DFT results

| Crystal | Symmetry | Case | Method | V/N [A^3/atom] |
|---|---|---|---|---|
| Sc₃Co₂Si₃ | #63 | at 10 GPa | PET-OMAD-S (machine-learned potential) | 14 |